According to PBEsol, AlW3 in P4/mmm has a ΔH_f of 0.14 eV atom⁻¹.
At the HSE06 level, NiTa3 in Pm-3n shows a ΔH_f of -0.04 eV atom⁻¹.
According to HSE06, ZrNiSi3 in P2/m has a ΔH_f of -0.67 eV atom⁻¹.
At the HSE06 level, Li6Si in R-3m shows a ΔH_f of -0.16 eV atom⁻¹.
At the MACE-MPA-0 (machine-learned potential) level, Hf2S2SeTe in Pmc2_1 (remark: doubtful: it includes the strain energy of another functional's geometry) shows a ΔH_f of -1.33 eV atom⁻¹.
According to optPBE-vdW, Mg3Pt2Cd2 in R-3m has a ΔH_f of -0.50 eV atom⁻¹.
At the r2SCAN+rVV10 level, GePt3S4 in Pmm2 shows a ΔH_f of -0.12 eV atom⁻¹.
According to r2SCAN+rVV10, O6SnTa2 in C2/m (remark: doubtful: it includes the strain energy of another functional's geometry) has a ΔH_f of -2.69 eV atom⁻¹.
According to optB86b-vdW, BiTh in Pm-3m has a ΔH_f of -0.60 eV atom⁻¹.
At the r²SCAN level, MoNiTi2 in Fm-3m shows a ΔH_f of -0.28 eV atom⁻¹.
According to SOGGA, As7B6In in R3 has a ΔH_f of 0.10 eV atom⁻¹.
At the LDA level, CuInOTe in P4/nmm (remark: doubtful: it includes the strain energy of another functional's geometry) shows a ΔH_f of -0.71 eV atom⁻¹.
At the r2SCAN+rVV10 level, Be3HgS7Zn3 in R3m (remark: doubtful: it includes the strain energy of another functional's geometry) shows a ΔH_f of -0.94 eV atom⁻¹.
At the MS2 level, MgTe2Zn in P3m1 (remark: doubtful: it includes the strain energy of another functional's geometry) shows a ΔH_f of -0.65 eV atom⁻¹.
At the HSE06 level, C2InMgZr4 in P-6m2 (remark: doubtful: it includes the strain energy of another functional's geometry) shows a ΔH_f of -0.72 eV atom⁻¹.
At the BEEF-vdW level, CoTa in Pnma shows a ΔH_f of -0.20 eV atom⁻¹.
At the PBEsol level, Cu5Al6 in Immm shows a ΔH_f of -0.17 eV atom⁻¹.
At the PBEsol level, NaCaHfNbO6 in F-43m shows a ΔH_f of -2.98 eV atom⁻¹.
At the TM level, Mg2O8Sn5Zn in P4mm (remark: doubtful: it includes the strain energy of another functional's geometry) shows a ΔH_f of -1.59 eV atom⁻¹.
At the HSE06 level, CrHf4Ti in Amm2 (remark: doubtful: it includes the strain energy of another functional's geometry) shows a ΔH_f of 0.29 eV atom⁻¹.
At the PBEsol level, GaSe4V in P1 shows a ΔH_f of -0.43 eV atom⁻¹.
At the HSE06+D3(BJ) level, Ga2In2S3Se in R3m shows a ΔH_f of -0.70 eV atom⁻¹.
According to SevenNet-l3i5 (machine-learned potential), Hf2Re3Fe in R-3m has a ΔH_f of -0.35 eV atom⁻¹.
At the PBEsol level, Co3Cu5NiPt in P4mm shows a ΔH_f of 0.14 eV atom⁻¹.
At the LDA level, PtPdAgGa in P4mm shows a ΔH_f of -0.44 eV atom⁻¹.
At the HSE06 level, wurtzite InAs in P63mc shows a ΔH_f of -0.37 eV atom⁻¹. When InAs (F-43m) is measured, the formation enthalpy is -58.6 kJ/mol (298 K).
According to PBEsol, Ag2F6Tc in P-3m1 has a ΔH_f of -1.42 eV atom⁻¹.
According to PET-OMat-S (machine-learned potential), Hf8V in I4/mmm has a ΔH_f of 0.17 eV atom⁻¹.
At the HSE06 level, Al2CoMnNi2Ti2 in P-4m2 shows a ΔH_f of -0.33 eV atom⁻¹.
At the RPA@r2SCAN level, HfSe4Sn in C2/m shows a ΔH_f of -0.90 eV atom⁻¹.
At the LDA level, Fe2In in P-3m1 shows a ΔH_f of 0.20 eV atom⁻¹.
According to OFR2, GeHf2Si2 in P4/mbm has a ΔH_f of -0.34 eV atom⁻¹.